r2SCAN predicts that Ba3 La3 Mg1 Se8 (#166) has a lattice parameter along the a axis of 8.722 Å and a c of 22.59 Å.